{"formula": "VSnF4", "sg": "P21/c", "xc": "r2SCAN+U+rVV10", "density [g/cm³]": 4.73, "energy relative to competing phases [meV atom⁻¹]": 29}
{"formula": "Ga14Cu6Ni12Sc6Ge", "sg": "Pmm2", "xc": "DFT-r2SCAN", "incompressibility [GPa]": 137}
{"formula": "Be4ScC2N", "sg": "R3m", "xc": "a learned potential", "ΔE from this crystal to the lowest-energy alternative found by structure search (both optimized with a machine-learned interatomic potential) [meV atom⁻¹]": 109}
{"formula": "Li3In3Sn5", "sg": "P-43m", "case": "(111) surface", "xc": "DFT-r2SCAN", "surface energy γ [J/m2]": 0.52}
{"formula": "Ti3Te7", "sg": "P21/m", "xc": "r2SCAN+rVV10", "density [g/cm³]": 6.16, "energy relative to competing phases [meV atom⁻¹]": 27, "atomisation energy per atom [eV per atom]": 3.95, "total density of states (TDOS) at E_F [per eV per atom]": 0.37}
{"formula": "SnSrSb2", "sg": "P212121", "xc": "r2SCAN+rVV10", "volume [Å3/atom]": 33.8}
{"formula": "LiMnO2", "sg": "C2/c", "xc": "DFT-HSE06", "average altermagnetic spin splitting (HSE06) [eV]": 0.162}
{"formula": "NiFe4Nb2Zr", "sg": "R3m", "xc": "DFT-r2SCAN", "volume [Å3/atom]": 14.3}
{"formula": "MgBaK2I6", "sg": "Cmc21", "xc": "DFT-r2SCAN", "density [g/cm³]": 3.56, "energy relative to competing phases [meV atom⁻¹]": 16, "atomisation energy per atom [eV per atom]": 2.96}
{"formula": "GaMnSi", "sg": "Pnma", "case": "(210) surface, spin polarisation off", "xc": "DFT-r2SCAN", "workfunction [eV]": 4.33}
{"formula": "Cr2SiBi", "sg": "C2/m", "xc": "r2SCAN+rVV10", "volume [Å3/atom]": 17.8}
{"formula": "FeCoBa4N4", "sg": "P21/m", "xc": "DFT-r2SCAN", "maximum local magnetic moment [Bohr magnetons]": 1.59, "saturation magnetization [T]": 0.00}
{"formula": "CrAs", "sg": "P213", "case": "spin polarisation off", "xc": "DFT-r2SCAN", "formation enthalpy [eV per atom]": 0.14}
{"formula": "Mg2Sb2O7", "sg": "Fd-3m", "xc": "DFT-r2SCAN", "calculated energy gap [eV]": 2.16}
{"formula": "NiFe3", "sg": "P4/mmm", "case": "(112) surface", "xc": "DFT-r2SCAN", "surface energy γ [J/m2]": 2.56}
{"formula": "Al2FeMn", "sg": "I4/mmm", "xc": "DFT-r2SCAN", "formation enthalpy [eV per atom]": -0.29}
{"formula": "YMn2B2", "sg": "I4/mmm", "xc": "DFT-r2SCAN", "maximum local magnetic moment [Bohr magnetons]": 2.94, "saturation magnetization [T]": 0.00, "absolute spin polarisation at the Fermi level [%]": 0.00, "min(E_non-FM) − E_FM [meV per magnetic atom]": -69}
{"formula": "Ni3ZnS4", "sg": "C2", "xc": "r2SCAN+rVV10", "volume [Å3/atom]": 17.1}
{"formula": "CoCuBa2N2", "sg": "Fmmm", "xc": "DFT-r2SCAN", "maximum local magnetic moment [Bohr magnetons]": 1.64, "saturation magnetization [T]": 0.00, "absolute spin polarisation at the Fermi level [%]": 0.00, "min(E_non-FM) − E_FM [meV per magnetic atom]": -92}
{"formula": "Ti3B", "sg": "Cmcm", "xc": "DFT-r2SCAN", "net magnetization [μ_B/atom]": 0.00}
{"formula": "ordered In0.5Ga1.5Se3", "sg": "P31", "xc": "r2SCAN+rVV10", "calculated lowest direct bandgap [eV]": 1.35}
{"formula": "VNb2O3", "sg": "P4/mmm", "xc": "DFT-r2SCAN", "density [g/cm³]": 6.64, "energy relative to competing phases [meV atom⁻¹]": 39, "atomisation energy per atom [eV per atom]": 6.54, "total density of states (TDOS) at E_F [per eV per atom]": 0.40}
{"formula": "Zr3O", "sg": "R-3m", "xc": "DFT-PBEsol", "net magnetization [μ_B/atom]": 0.00}
{"formula": "NiCu3O5", "sg": "P-1", "xc": "DFT-HSE06", "volume [Å3/atom]": 10.0}
{"formula": "ZnLa2SrO5", "sg": "P4/mbm", "xc": "DFT-r2SCAN", "volume [Å3/atom]": 15.1}
{"formula": "CoNiTe3", "sg": "Imma", "xc": "r2SCAN+rVV10", "net magnetization [μ_B/atom]": 0.00}
{"formula": "Ca3RuCu2", "sg": "Pnma", "xc": "DFT-r2SCAN", "net magnetization [μ_B/atom]": 0.00}
{"formula": "Mn2GeSi", "sg": "P21", "case": "double counting: fixed, bands: pbesol, kelvin: 600", "xc": "PBEsol+DMFT at 600 K with a fixed double counting, paramagnetic", "energy gap from paramagnetic DMFT [eV]": 0.0, "DMFT mass enhancement": 2.08, "γ_DMFT per f.u. [mJ/(mol K²)]": 27.7, "DMFT long-time local moment along one axis in the paramagnetic state, maximum over sites [Bohr magnetons]": 0.90, "max. local √⟨m_z²⟩ (DMFT) [Bohr magnetons]": 2.08}
{"formula": "CaLaFeO4", "sg": "P4/nmm", "xc": "DFT-HSE06", "formation enthalpy [eV per atom]": -2.76}
{"formula": "MnF3", "sg": "C2/c", "experimental value": "density 3.701 g/cm³ (monoclinic, VF3 type, powder, 291 K, X-ray diffraction)", "xc": "r2SCAN+U", "density [g/cm³]": 3.67, "energy relative to competing phases [meV atom⁻¹]": -82}
{"formula": "V11Mn8Al5", "sg": "P4/nmm", "xc": "DFT-r2SCAN", "density [g/cm³]": 5.68, "atomisation energy per atom [eV per atom]": 4.25, "total density of states (TDOS) at E_F [per eV per atom]": 0.42}
{"formula": "BeMnSiO4(OH)", "sg": "P21/c", "xc": "DFT-r2SCAN", "incompressibility [GPa]": 116}